First-principles data

According to WC, ScTaRuIr in F-43m has a density of states within about 0.4 eV of the Fermi energy of 0.843 states/eV per atom.

According to vdW-DF3-opt2, Ta<sub>2</sub>La<sub>2</sub>O<sub>5</sub>Se<sub>2</sub> in I4/mmm (remark: doubtful: the average over energy may be far from the value at the Fermi level itself, and can even change the other way) has a density of states within about 0.4 eV of the Fermi energy of 0.344 states/eV per atom.

According to AM05, Sc2Mo2Cr7Co in Pm (far pair) has a density of states within about 0.4 eV of the Fermi energy of 1.080 states/eV per atom.

According to DFT (PBEsol), a neutral Zn vacancy (site 1 of 4) in Zn<sub>8</sub>CuHf<sub>3</sub> in Cm (36-atom supercell) (remark: doubtful: it relaxed to a cell whose proportions differ from the given one's by over 8%) has a density of states within about 0.4 eV of the Fermi energy of 0.600 states/eV per atom.

At the HISS level, La<sub>4</sub>AsPSe<sub>2</sub> in C2 shows a density of states within about 0.4 eV of the Fermi energy of 0.316 states/eV per atom.

At the r2SCAN meta-GGA level, Sn<sub>2</sub>AuCu<sub>2</sub>Ag in Cmcm shows a density of states within about 0.4 eV of the Fermi energy of 0.304 states/eV per atom.

At the optPBE-vdW level, SrAg2 in C2/c shows a density of states within about 0.4 eV of the Fermi energy of 0.393 states/eV per atom.

According to SG4, a Pd substitutional on Ag (site 3 of 3) in CuAg<sub>2</sub> in C2/m (sublattice concentration 1/24) has a density of states within about 0.4 eV of the Fermi energy of 0.303 states/eV per atom.

According to HSE06+D3(BJ), neutral Ti on the Pt site in Pt<sub>2</sub>TiS<sub>2</sub>Se<sub>4</sub> in P-3m1 (36-atom supercell) (remark: doubtful: the average over energy may be far from the value at the Fermi level itself, and can even change the other way) has a density of states within about 0.4 eV of the Fermi energy of 0.192 states/eV per atom.

At the DFT-LDA level, AlSr<sub>2</sub>BaO in Pmmm shows a density of states within about 0.4 eV of the Fermi energy of 0.656 states/eV per atom.

According to MVS, AlPdPt<sub>2</sub> in Fmmm has a density of states within about 0.4 eV of the Fermi energy of 0.510 states/eV per atom.

At the optB88-vdW level, Ti6AlSn in P-3m1 shows a density of states within about 0.4 eV of the Fermi energy of 1.137 states/eV per atom.

At the vdW-DF2 level, a neutral Zn vacancy (site 2 of 2) in Zn<sub>3</sub>Sc<sub>2</sub>Si in Fmmm (36-atom supercell) shows a density of states within about 0.4 eV of the Fermi energy of 0.572 states/eV per atom.

According to DFT (PBEsol), TaNbC2 in P4/nmm has a density of states within about 0.4 eV of the Fermi energy of 0.334 states/eV per atom.

According to DFT (PBEsol), Hf2FeCo4Ni2 in C2 has a density of states within about 0.4 eV of the Fermi energy of 1.279 states/eV per atom, a spin polarization near the Fermi level of -34.27 %, a maximum atom-resolved spin moment of 1.794 μ_B and an excess enthalpy over a mechanical mixture of C2/m Hf<sub>2</sub>FeCo<sub>6</sub> and C2/m Hf<sub>2</sub>FeNi<sub>6</sub> of -3.408 meV/atom.

At the r2SCAN meta-GGA level, a Mn substitutional on Fe in Fe<sub>2</sub>BaC<sub>2</sub> in I4/mmm (sublattice concentration 1/10) shows a density of states within about 0.4 eV of the Fermi energy of 0.741 states/eV per atom.

According to HISS, a neutral W vacancy (site 1 of 3) in W<sub>3</sub>Si<sub>5</sub>C<sub>8</sub> in Pm (64-atom supercell) has a density of states within about 0.4 eV of the Fermi energy of 0.112 states/eV per atom.

At the HSE06 hybrid DFT level, a neutral Ag vacancy in Ga<sub>5</sub>AgCa<sub>2</sub> in P2<sub>1</sub>/m (32-atom supercell) shows a density of states within about 0.4 eV of the Fermi energy of 0.266 states/eV per atom.

At the vdW-DF3-opt1 level, a Ge substitutional on S in 2H-tantalum disulfide (sublattice concentration 1/16) shows a density of states within about 0.4 eV of the Fermi energy of 0.635 states/eV per atom.

At the r2SCAN meta-GGA level, Ni<sub>3</sub>CuPd<sub>4</sub>Mn in Fmm2 shows a density of states within about 0.4 eV of the Fermi energy of 0.730 states/eV per atom, a spin polarization near the Fermi level of -56.48 %, a maximum atom-resolved spin moment of 3.928 μ_B and an excess enthalpy over a mechanical mixture of I4/mmm MnPd<sub>4</sub>Cu<sub>4</sub> and I4/mmm MnPd<sub>4</sub>Ni<sub>4</sub> of 14.34 meV/atom.

According to rVV10, MnNiAl2 in P4/mmm has a density of states within about 0.4 eV of the Fermi energy of 0.491 states/eV per atom, a spin polarization near the Fermi level of -23.87 %, a maximum atom-resolved spin moment of 2.138 μ_B, a magnetocrystalline anisotropy energy (positive for an easy axis) of 0.104 meV/atom, a MCA energy density (+ easy axis, − easy plane) of 1.319 MJ/m³ and a μ<sub>orb</sub> of the most magnetic element of 0.026 μ_B.

At the r2SCAN meta-GGA level, Ta3WCr8 in P3m1 shows a density of states within about 0.4 eV of the Fermi energy of 1.018 states/eV per atom.

According to r2SCAN meta-GGA, YSi<sub>3</sub> in I4/mmm has a density of states within about 0.4 eV of the Fermi energy of 0.342 states/eV per atom.

According to DFT-LDA, a Sn substitutional on Si (site 2 of 2) in TiWSi<sub>2</sub>C<sub>4</sub> in P3m1 (with 25% tin) has a density of states within about 0.4 eV of the Fermi energy of 0.288 states/eV per atom.